DFT results

| formula | space group | case | method | remark | result |
|---|---|---|---|---|---|
| Al2O3 on As-terminated In0.5Ga0.5As(001) | - | added O atom (bonded to 1 H at 0.97 Å, 1 Al at 1.83 Å and 1 As at 2.00 Å; 0.2 Å into the In0.5Ga0.5As from the interface) at an As dangling bond (backed by one Al, one Ga and one In) with added OH (charge 0; 0.6 Å into the In0.5Ga0.5As from the interface) in a stack | r2SCAN ΔSCF on HSE06 geometries | atoms' shifts narrowly missed their lab check; one small model of the interface; the alloy is an ordered stand-in; includes this model's interface dipole | O 1s binding energy shift relative to the average inside the defect-free amorphous Al2O3 0.15 eV |
| a-HfO2/ML-WSe2 | - | O atom (bonded to 1 H at 0.97 Å and 2 Hf at 2.11 to 2.16 Å; bonded to the added H; 0.8 Å into the amorphous HfO2 from the interface) at a Se vacancy with added 2 H (charge +2; 1.3 Å into the monolayer WSe2 from the interface) in a stack | r2SCAN ΔSCF on HSE06+D3(BJ) geometries | atoms' shifts narrowly missed their lab check; one small model of the interface | ΔEB(O 1s) relative to the same atom in the defect-free system 2.52 eV |
| amorphous indium-zinc oxide (5:1 In:Zn) | - | O atom (of a hydroxyl; neighbours In at 2.23 Å (which has 5 O), In at 2.23 Å (5 O), In at 2.27 Å (6 O); H at 0.988 Å; 0.99 Å from the defect) at interstitial H (charge +1; as a hydroxyl; nearest metals In at 2.6 Å, In at 2.8 Å, In at 2.9 Å, In at 2.9 Å and In at 3.1 Å) | LAK ΔSCF on r2SCAN geometries | a learned potential made the glass; without the cell's charged background, about 0.2 eV higher per unit of positive charge | O 1s XPS binding energy shift vs. the mean over O atoms in the defect-free film 2.08 eV |
| a-HfO2-coated a-InGa3Zn2O8 | - | O atom (bonded to 2 Ga at 1.96 to 1.99 Å, 1 In at 2.07 Å and 1 Zn at 2.15 Å; 4.0 Å from the defect's centre; 2.6 Å into the amorphous InGa3Zn2O8 from the interface) at an O vacancy with 2 N in place of 2 O beside it (charge 0; 0.2 Å into the amorphous InGa3Zn2O8 from the interface) in a stack | r2SCAN ΔSCF on HSE06 geometries | atoms' shifts narrowly missed their lab check; one small model of the interface; includes a wider rearrangement of the stack; atoms move off their sites | O 1s binding energy shift relative to the average inside the defect-free amorphous InGa3Zn2O8 0.06 eV |
| beta-Ga2O3 | C2/m | C on O's site next to Zn on Ga's site, charge +3, on the O site with 3 Ga at 1.84 to 1.94 Å and the Ga site with 4 O at 1.84 to 1.87 Å, atom: O with 1 C at 1.29 Å and 1 Ga at 2.12 Å, 1.3 Å from the defect | PBEsol ΔSCF on r2SCAN geometries | such values missed their lab check | O 1s core-level shift relative to the same site in the perfect crystal 2.52 eV; O 1s core-level binding energy shift relative to the average over O sites in the perfect crystal 2.63 eV |
| orthorhombic Hf0.5Zr0.5O2(100)/amorphous Al2O3 stack | - | O atom (bonded to 2 Al at 1.85 to 1.94 Å, 1 Hf at 2.32 Å and 1 Zr at 2.34 Å; 2.4 Å from the defect's centre; 0.3 Å into the amorphous Al2O3 from the interface) at an O vacancy (charge -1; spin moment 1 μB; at the interface) in a stack | HSE06 ΔSCF | atoms' shifts narrowly missed their lab check; one small model of the interface; the alloy is an ordered stand-in; the mean of any spin-split line | ΔEB(O 1s) relative to the same atom in the defect-free system -0.23 eV |
| a-HfO2-coated a-InGaZnO4 | - | O atom (bonded to 2 Ga at 1.84 to 1.88 Å and 1 In at 2.07 Å; 4.5 Å from the defect's centre; 4.3 Å into the amorphous InGaZnO4 from the other interface) at an O vacancy (charge +2; 6.5 Å into the amorphous InGaZnO4 from the interface) in a stack | r2SCAN ΔSCF on HSE06 geometries | atoms' shifts narrowly missed their lab check; one small model of the interface | ΔEB(O 1s) relative to the same atom in the defect-free system 0.49 eV |
| amorphous In-Zn oxide (In:Zn = 2:1) | - | O atom (of those within 4 Å) whose 1s level changes most at interstitial H (charge -1) | LAK ΔSCF on r2SCAN geometries | not checked against measurements; a learned potential made the glass; without the cell's charged background, about 0.2 eV higher per unit of positive charge; some sites may ionize in a larger cell; some sites aren't minima in HSE06; some sites include a lasting rearrangement of the glass; most sites probably have a lower form | avg. ΔBE(O 1s) (33 sites, vs. mean O BE of the defect-free film) -0.33 eV; ΔBE(O 1s) relative to the O mean in the defect-free film (min of 33 sites) -1.11 eV; O 1s core-level shift (CLS) from the mean O 1s BE of the defect-free film, maximum across 33 sites 0.41 eV; relative O 1s binding energy (O mean in the defect-free film set to zero), mean across the 4 sites with 2 In + 1 Zn coordination -0.52 eV; relative O 1s binding energy (O mean in the defect-free film set to zero), mean across the 4 sites with 2 In + 2 Zn coordination -0.20 eV; O 1s ⟨ΔEb⟩ over the 6 sites with bonds to 3 In (zero at the mean O binding energy of the film without defects) -0.63 eV |
| amorphous In-Ga-Zn oxide (In:Ga:Zn = 1:3:6) | - | O atom (of a hydroxyl; neighbours Zn at 2.01 Å (which has 5 O), Ga at 2.06 Å (6 O); H at 0.967 Å; 0.97 Å from the defect) at interstitial H (charge -1; as a hydroxyl; nearest metals Zn at 2.5 Å, Ga at 2.5 Å, Zn at 2.5 Å, Ga at 2.7 Å and Zn at 3.0 Å) | LAK ΔSCF on r2SCAN geometries | a learned potential made the glass; metals trap two of the electrons, and in HSE06 such forms are almost never as stable as charge +1; includes a lasting rearrangement of the glass; without the cell's charged background, about 0.2 eV higher per unit of positive charge | O 1s XPS binding energy shift vs. the mean over O atoms in the defect-free film 0.78 eV |
| amorphous indium gallium zinc oxide with an atomic ratio of In:Ga:Zn = 10:1:1 | - | O atom (neighbours Zn at 2.05 Å (which has 4 O), In at 2.21 Å (5 O), In at 2.22 Å (5 O), In at 2.27 Å (5 O); 1.64 Å from the defect) at an O vacancy (charge +2; the missing O was bonded to 2 In and 1 Zn; nearest metals Zn at 1.9 Å, In at 2.2 Å, In at 2.3 Å, In at 3.2 Å and In at 3.5 Å) | HSE06 ΔSCF on r2SCAN geometries | not checked against measurements; a learned potential made the glass; without the cell's charged background, about 0.2 eV higher per unit of positive charge | O 1s XPS binding energy shift vs. the mean over O atoms in the defect-free film 0.60 eV |
| a-HfO2-coated a-Al2O3 | - | O atom (bonded to 3 Al at 1.78 to 1.93 Å; 4.3 Å from the defect's centre; 5.1 Å into the amorphous Al2O3 from the other interface) at an O vacancy (charge +2; 4.2 Å into the amorphous Al2O3 from the interface) in a stack | HSE06 ΔSCF | atoms' shifts narrowly missed their lab check; one small model of the interface; includes a wider rearrangement of the stack | ΔEB(O 1s) relative to the same atom in the defect-free system 1.84 eV |
| a-Al2O3-coated a-In3GaZn2O8 | - | O atom (bonded to 1 Ga at 1.83 Å, 1 Zn at 1.84 Å and 1 In at 2.16 Å; 3.7 Å from the defect's centre; 1.8 Å into the amorphous In3GaZn2O8 from the interface) at an In vacancy with added H (charge 0; 1.7 Å into the amorphous In3GaZn2O8 from the interface) in a stack | r2SCAN ΔSCF on HSE06 geometries | atoms' shifts narrowly missed their lab check; one small model of the interface | ΔEB(O 1s) relative to the same atom in the defect-free system -0.16 eV |